Task: estimate the r2SCAN ΔSCF on HSE06 geometries result for an O atom (bonded to 2 Si at 1.62 to 1.69 Å with an angle of 140°; 3.4 Å from the defect's centre; 1.0 Å into the amorphous SiO2 from the Si/SiO2 interface at the channel's upper face) at a Si dangling bond (backed by three Si) (charge -1; 0.2 Å into the Si from the Si/SiO2 interface at the channel's upper face) in a stack of Hf0.5Zr0.5O2/SiO2 on Si(001) (remark: atoms' shifts narrowly missed their lab check; one small model of the interface).
Answer: core-level O 1s binding-energy shift (relative to the mean line inside the amorphous SiO2 on the channel's upper face without the defect) -1.21 eV

Q: What does r2SCAN ΔSCF on r2SCAN+rVV10 geometries give for an O atom (bonded to C; O-C 1.14 Å; one of 4 alike) of intact adsorbed dicobalt hexacarbonyl tert-butylacetylene on Ir(111) slab with a p(2×2) array of O adatoms in threefold fcc positions (¼ monolayer) (coverage = 0.98/nm2) (remark: not checked against measurements; at best metastable, as a reacted form is lower; a charge-transfer final state, so the main line may lie higher)?
A: The core-level O 1s binding-energy shift (relative to O bonded to C in gaseous CCTBA, after adding the adsorbate-free surface's work function) is -0.90 eV and the final-state (screening) part of the O 1s shift (relative to O bonded to C in gaseous CCTBA, after adding the adsorbate-free surface's work function) is -1.87 eV.

Task: estimate the HSE06 ΔSCF on r2SCAN geometries result for an O atom (neighbours Ga at 1.85 Å (which has 5 O), Zn at 1.88 Å (4 O), Zn at 1.95 Å (4 O)) in amorphous Ga-Zn oxide (Ga:Zn = 2:1) (defect-free, quenched sample 7) (remark: not checked against measurements; a learned potential made the glass).
Answer: core-level O 1s binding-energy shift (relative to its element's mean in the defect-free film) -0.89 eV

Q: What does LAK ΔSCF on r2SCAN geometries give for an O atom (of a hydroxyl; neighbours Ga at 1.92 Å (which has 5 O), In at 2.21 Å (6 O); H at 0.968 Å; 0.97 Å from the defect) at interstitial H (charge -1; as a hydroxyl; nearest metals Ga at 2.4 Å, In at 2.8 Å, Zn at 2.9 Å, Zn at 3.0 Å and Ga at 3.6 Å) in a-In–Ga–Zn–O with cation ratio In:Ga:Zn = 3:2:1 (remark: a learned potential made the glass; it may ionize in a larger cell; metals trap two of the electrons, and in HSE06 such forms are almost never as stable as charge +1; includes a lasting rearrangement of the glass; without the cell's charged background, about 0.2 eV higher per unit of positive charge)?
A: The core-level O 1s binding-energy shift (relative to its element's mean in the defect-free film) is 1.75 eV.

Q: What does r2SCAN ΔSCF on HSE06 geometries give for an O atom (bonded to 3 Si at 1.76 to 1.86 Å; 3.6 Å from the defect's centre; 3.5 Å into the amorphous SiO2 from the interface) at an O vacancy (charge +2; 2.0 Å into the amorphous SiO2 from the interface) in a stack of SiO2 on 4H-SiC(11-20) (remark: atoms' shifts narrowly missed their lab check; one small model of the interface; atoms move off their sites)?
A: The core-level O 1s binding-energy shift (relative to the same atom without the defect) is 2.87 eV.

Task: estimate the PBEsol ΔSCF on r2SCAN+rVV10 geometries result for an O atom (bonded to C, and to In of the surface; accepting an H bond from O) of intact adsorbed acetylacetone (enol) on bixbyite In$_{2}$O$_{3}$ exposing an adsorbate-free (111) plane (coverage = 0.56/nm2) (remark: not checked against measurements; at best metastable, as a reacted form is lower).
Answer: core-level O 1s binding-energy shift (relative to O bonded to C in gaseous Hacac) -1.01 eV

Task: estimate the HSE06 ΔSCF result for an O atom (bonded to 1 O at 1.44 Å and 2 Hf at 2.23 to 2.25 Å; 2.8 Å from the defect's centre; 1.2 Å into the amorphous HfO2 from the interface) at In on Hf's site (charge +1; 0.6 Å into the amorphous HfO2 from the interface) in a stack of amorphous HfO2 on amorphous InGaZn4O7 (remark: atoms' shifts narrowly missed their lab check; one small model of the interface; includes a wider rearrangement of the stack).
Answer: core-level O 1s binding-energy shift (relative to the mean line inside the amorphous HfO2 without the defect) 2.25 eV

Q: What does r2SCAN ΔSCF give for an O atom (of a hydroxyl; neighbours Ga at 1.93 Å (which has 3 O), In at 2.27 Å (6 O), Zn at 2.28 Å (5 O); H at 1.004 Å; 1.0 Å from the defect) at interstitial H (charge -1; as a hydroxyl; nearest metals Zn at 2.5 Å, In at 2.6 Å, In at 2.6 Å, Ga at 2.6 Å and In at 2.9 Å) in amorphous In-Ga-Zn oxide (In:Ga:Zn = 3:1:1) (remark: a learned potential made the glass; metals trap two of the electrons, and in HSE06 such forms are almost never as stable as charge +1; includes a lasting rearrangement of the glass; without the cell's charged background, about 0.2 eV higher per unit of positive charge)?
A: The core-level O 1s binding-energy shift (relative to its element's mean in the defect-free film) is 0.82 eV.